First-principles data

formula  space group  case  functional  remark  result
aqueous [La(SO4)(H2O)7]⁺  -  capped square antiprismatic, singlet, ligand bound by 2 sulfuryl O; ligand, in any protonation state: sulfate  B3LYP-D4/C-PCM with no outer waters  -  shortest bond length from La to the ligand's sulfuryl O 2.600 Å; longest bond length from La to the ligand's sulfuryl O 2.607 Å; distance from La to the nearest coordinated water oxygen 2.637 Å; d_max(La–OH2) 2.683 Å
pristine W(110)  -  reaction MoO2(acac)2 → MoO2(acac)* + acac* (MoO2(acac)2 = bis(acetylacetonato)dioxomolybdenum), 1.48 nm² of surface per supercell  r²SCAN+rVV10  this method missed its lab check on barriers; a higher saddle may lie on the way; other bonds change too; the adsorbed molecule has a nearly broken bond  activation energy from the adsorbed state 0.82 eV
splitting of CH₂CO* into co-products CH₂* and CO* on the (0001) face of ruthenium  -  -  r²SCAN+rVV10//rev-vdW-DF2  not checked against measurements  reaction energy for separately adsorbed reactants and products -0.72 eV
GaAs (F-43m) with Zn on 6.25% of the Ga sites (1.4×10²¹ cm⁻³)  -  periodic array of neutral dopants, at the undoped r2SCAN lattice, no spin-orbit coupling  TASK on r²SCAN geometries  not checked against measurements  no. of itinerant holes per dopant atom 1
In-Ga-Zn oxide (amorphous, 4:2:3 metal atomic ratio)  -  Zn atom (bonded to 4 O at 1.95 to 2.06 Å), defect-free quenched configuration #5  HSE06 on r²SCAN geometries  such values missed their lab check; a learned potential made the glass  ⁶⁷Zn NQCC (C_Q) -12.1 MHz
Ir_3 on clean GaN(101̄0)  -  non-reacted adsorption configuration  rev-vdW-DF2  the same calculation in r2SCAN+rVV10 missed its lab check  energy of the heaped or upright form less the flat-lying form 1.25 eV
regular Si-N bond near the interface of nitrided SiO2 on the polar faces of 4H-SiC  -  0.3 Å into the amorphous SiO2 from interface 1, the Si face, (0001), of 4H-SiC against nitrided SiO2, total charge 0, reaction: Si-N + H2 → Si-H + H-N  RPBE  one path at one site in one model; more than one step, with one saddle converged; not checked against measurements  forward reaction barrier 1.65 eV; activation energy of the reverse reaction 0.89 eV
polar orthorhombic (Pca21) ZrO2 with Sr on 3.12% of the cation sites and compensating vacancies on 1.56% of the O sites  -  stress-free, one quasi-random Zr31SrO63 cell, single domain, axis 1 the long one and 3 along the polarization as counted from fluorite  r²SCAN+rVV10  not checked against measurements  stiffness coefficient C11 359 GPa; stiffness coefficient C22 362 GPa; stiffness coefficient C33 358 GPa; stiffness coefficient C23 119 GPa; stiffness coefficient C13 109 GPa; stiffness coefficient C12 140 GPa
SiN(C(CH₃)(NCH(CH₃)₂))(CH(CH₃)₂) on a NiSi(111) surface with Ni and Si atoms in its terminating layer  -  -  rev-vdW-DF2  -  shortest N–Si bond length between adsorbate and surface 1.87 Å; nearest-neighbour distance from adsorbate Si to surface Si 2.34 Å; shortest Si–Ni bond length between adsorbate and surface 2.35 Å; d_max(C-C) within the adsorbate 1.53 Å; longest C-N bond length in the adsorbate 1.50 Å; length of the N–Si bond in the adsorbed state 1.83 Å
amorphous organosilicate dielectric (SiCOH) averaging 0.67 methyl groups per silicon atom (simulated as Si₂₇C₁₈O₄₅H₅₄)  -  reaction Si-O + H2O → Si-OH + H-O of one molecule with one Si-O bond, one representative site, d(Si–O) = 1.62 Å, ∠Si–O–Si = 150°, attacked Si bound to 3 O + 1 C, leaving O to 2 Si  r²SCAN+rVV10  not checked against measurements; the glass is a bond-switching model  reactant complex energy with respect to the isolated molecule and the empty glass -0.35 eV
NiHf₂P  No. 11  r²SCAN meta-GGA geometry, axes labelled c, a, b from longest to shortest  r²SCAN + Boltzmann transport with a constant relaxation time  this method missed its lab check on Hall coefficients for a constant mean free path; a component's sign depends on the scattering that is assumed; so anisotropic that a polycrystal's value can lie far from the mean  ordinary RH at 295 K (low-field limit, directional average, negative if electron-like) 3.39 ×10⁻¹⁰ m³/C
an O vacancy near the interface of orthorhombic Hf0.5Zr0.5O2(100) on amorphous SiO2  -  1.8 Å into the amorphous SiO2 from interface 1, total charge 0, reaction: Si-Si + H2 → Si-H + H-Si  HSE06  one path at one site in one model; may include a change elsewhere in the stack; not checked against measurements  forward reaction barrier 2.36 eV
gas-phase ion-pair formation e⁻ + Mo(CO)4(SMe2) → Mo(CO)3(SMe2)⁻ + CO⁺ + e⁻  -  -  B2GP-PLYP-D3(BJ)//ωB97X-D3(BJ)  not checked against measurements  thermodynamic threshold (T = 0 K) 14.68 eV
a-InGaZnO₄  -  In atom (bonded to 6 O; 3.71 Å from the defect) at an O vacancy holding one H (charge +1; as H on metal; the missing O was bonded to 1 In, 1 Ga and 2 Zn; nearest metals Ga at 2.0 Å, Zn at 2.2 Å, Zn at 2.4 Å, In at 3.0 Å and Ga at 3.1 Å)  r2SCAN  not checked against measurements; a learned potential made the glass; without the cell's charged background, about 0.2 eV higher per unit of positive charge; with the core hole its sign may differ  ΔEB(In 1s, initial state) with respect to the pristine-film In average -0.33 eV; initial-state ΔBE(In 1s) vs. the same atom without the defect -0.03 eV
gas-phase dissociative ionization e⁻ + Zr(NMe2)(OH) → Zr(OH)⁺ + NMe2 + 2 e⁻  -  -  CCSD(T)//ωB97X-D3(BJ)  not checked against measurements; a ground state's spin is unsure  thermodynamic threshold (T = 0 K) 10.09 eV
product complex of the gas-phase protolysis ScCp3 + HI → ScCp2I + CpH  -  2S+1 = 1  ωB97X-D3(BJ)  -  length of the Sc–C bond that is cleaved in the reaction 2.94 Å; Mayer bond order (MBO) of the Sc–C bond cleaved during the reaction 0.29; length of the H–I bond that is cleaved in the reaction 3.14 Å; Mayer bond order (MBO) of the H–I bond cleaved during the reaction 0.00; Sc–I separation for the bond created by the reaction 2.77 Å; Mayer bond order of the Sc–I bond formed in the reaction 0.94
amorphous HfO₂ film surface with an areal OH density of 6.7/nm²  -  tricarbonyl(trimethylenemethane)ruthenium adsorbed on a full inhibitor layer of butylphosphonic acid (bound by BuPO3H2 + OH* → PC4H10O3* + H2O; 3.3 per nm²), less one molecule per cell,, 1.19 nm² of surface per supercell  transition-state theory on rev-vdW-DF2//r²SCAN+rVV10  not checked against measurements; one patch of a glass that a learned potential made; with estimated vibrations  Arrhenius E_des for intact molecular desorption at 250 °C 0.75 eV; log10(k_des/s⁻¹) for molecular desorption at 150 °C 8.6; log10(k_des/s⁻¹) for molecular desorption at 250 °C 10.3; log10(k_des/s⁻¹) for molecular desorption at 350 °C 11.4
gas-phase dissociative electron attachment e⁻ + Ir(MeCp)(CO) → Ir(CO)⁻ + MeCp  -  -  r²SCAN-D4//ωB97X-D3(BJ)  not checked against measurements; a ground state's spin is unsure  thermodynamic threshold (T = 0 K) 1.93 eV
In-Ga-Zn oxide (amorphous, 3:2:1 metal atomic ratio)  -  O atom (neighbours Ga at 1.87 Å (which has 3 O), Ga at 1.87 Å (4 O), Zn at 1.93 Å (4 O); 3.17 Å from the defect) at an O vacancy (charge +1; the missing O was bonded to 1 In, 1 Ga and 1 Zn; nearest metals Ga at 1.9 Å, Zn at 2.5 Å, In at 2.6 Å, In at 3.1 Å and Ga at 3.4 Å)  r2SCAN  not checked against measurements; a learned potential made the glass; it may ionize in a larger cell; this form is never the stable one in HSE06  A_iso(¹⁷O) -56.6 MHz; smallest-magnitude ¹⁷O A-tensor principal component -47.7 MHz; intermediate-magnitude principal value of the ¹⁷O hyperfine tensor -48.0 MHz; ¹⁷O hyperfine principal value (largest in magnitude) -73.9 MHz
RhCl on CO-precovered Rh(111) (4.0 CO/nm²)  -  slab area 1.01 × 10⁻¹⁴ cm² per cell  r²SCAN+rVV10//rev-vdW-DF2  the same calculation in rev-vdW-DF2 missed its lab check on clean surfaces; the slab's lower magnetic state isn't used  formation energy w.r.t. Rh(s) + HCl(g) + H₂(g) -0.12 eV; adsorption energy difference from the bare surface (positive if weaker) -0.23 eV
gaseous P(nPr)3  -  -  PBE0-D3(BJ)  -  P-C bond length (central atom to ligand) 1.848 Å; intrinsic atomic orbital charge on the central P 0.52 e; q_Bader(P), central atom 1.49 e
titanium disilicide  No. 70  silicon vacancy hopping, self-diffusion, cell setting with a < b < c, chemical potentials bounded by the elemental phases or spontaneous vacancy formation, competing compounds not considered  r2SCAN  this method missed its lab check; diffusion in real samples may be far faster  Ti-rich activation energy for diffusion via equilibrium vacancies 2.08 eV; Si-rich activation energy for diffusion via equilibrium vacancies 2.87 eV
a-Si₃N₄ with 4.3 NH₂/nm² and 4.3 NH/nm²  -  reaction N-[C2H6ClSi]* + MoO2Cl2 → N-MoOCl2(O[C2H6ClSi])* at a full inhibitor layer of dichlorodimethylsilane (bound by SiMe2Cl2 + H* → SiC2H6Cl* + HCl; 2.6 per nm²), cell footprint 1.16 nm², gas pressure set to 10 Pa  transition-state theory on optB88-vdW//r²SCAN+rVV10  not checked against measurements; an unconfirmed saddle; its edge-sharing tetrahedra may be unusually reactive; one patch of a glass that a learned potential made; the slab has a lower form; with estimated vibrations  log10 of the net rate per site in s⁻¹ at 250 °C, ignoring competing reactions -16.0; log10 of the net rate per site in s⁻¹ at 400 °C, ignoring competing reactions -12.9; log10 of the net rate per site in s⁻¹ at 550 °C, ignoring competing reactions -11.0
gas-phase dissociative electron attachment e⁻ + Si(NMe2)(OMe) → Si(NMe2)⁻ + OCH3  -  -  ωB97M-V//ωB97X-D3(BJ)  not checked against measurements; a ground state's spin is unsure  thermodynamic threshold (T = 0 K) 4.55 eV